Calculations on In4AsPSb2 (Pm, #6) with PBE+D3 yield a formation energy of -0.2 eV/atom. Calculations on NiCuAl2 (Cm) with RPBE (remark: doubtful: it includes the strain energy of another functional's geometry) yield a formation energy of -0.4 eV/atom. With GGA-PBE, we obtain for SnSiO4 (F-43m, #216) (remark: doubtful: it includes the strain energy of another functional's geometry) a formation energy of -1.8 eV/atom. With DFT-LDA, we obtain for SrBaTi2O6 (P4/mmm, #123) (remark: doubtful: it includes the strain energy of another functional's geometry) a formation energy of -3.7 eV/atom. With GGA-PBE, we obtain for BaCaZr2O6 (Fm-3m, #225) a formation energy of -3.2 eV/atom. Calculations on RuCoNiGe6 (P3m1, #156) with GGA-PBE yield a formation energy of -0.1 eV/atom. Calculations on Ca2SnS4 (Ama2, #40) with GGA-PBEsol (remark: doubtful: it includes the strain energy of another functional's geometry) yield a formation energy of -1.4 eV/atom. With r²SCAN, we obtain for ThPtPb (P-62m, #189) a formation energy of -0.9 eV/atom. Calculations on Bi2CrFeO6 (R3, #146) with GGA-PBEsol (remark: not the ground state) yield a formation energy of -1.4 eV/atom. Calculations on Ni3Hg2Ga (P4/mmm) with GGA-PBE yield a formation energy of 0.0 eV/atom. Calculations on Ge11Sn (P3m1, #156) with r2SCAN+D3(BJ) yield a formation energy of 0.0 eV/atom. Calculations on Nb3CoPd2Ge3 (Amm2) with GGA-PBE yield a formation energy of -0.4 eV/atom.